DFT results

At the r2SCAN meta-GGA level, a Si self-interstitial in α-quartz silicon dioxide in No. 154 (total magnetic moment 0 μB for q = +4 and 1 μB for q = +3, metastable configuration at q = +4) (remark: a lower electronic state was found; one charge is never the lowest (negative U); an unsure charge correction; one vibration describes it poorly; such values missed their lab check) shows a Huang-Rhys parameter for charge state +4, from the relaxed geometry of charge state +3 of 80, a 1D effective phonon energy ħΩ, charge +4, +4/+3 CCD of 32 meV, a Huang-Rhys parameter for charge state +3, from the relaxed geometry of charge state +4 of 120, a 1D effective phonon energy ħΩ, charge +3, +4/+3 CCD of 19 meV and an emission FWHM at 0 K for electron capture in charge state +4 of 0.51 eV.

According to r²SCAN+rVV10, bilayer ZrSe2 in antiparallel alignment as it slides from the AbC AcB to the AbC BaC configuration (in-plane lattice strained +2% along both axes, site letters run upward, cations lowercase and anions uppercase) (remark: this method missed its lab check) has a shear domain wall width (Frenkel-Kontorova model) of 4.49 nm.

According to rev-vdW-DF2, the HI(a) → H(a) + I(a) dissociation step on the Si-terminated NiSi2(111) facet (remark: this method missed its lab check) has a reaction barrier measured from the adsorbed reactant of 0.17 eV and an apparent activation barrier, referenced to the gas-phase reactant of -0.11 eV.

According to rev-vdW-DF2, F-precovered Ir(111) (13.6 F per nm²) with adsorbed NH3 (surface cell area 1.03 nm²) has a net charge of the adsorbed species by Bader analysis of 0.42 e, an adsorption-induced work function change of -0.70 eV and a highest harmonic vibrational frequency of the adsorbate of 3281 cm⁻¹.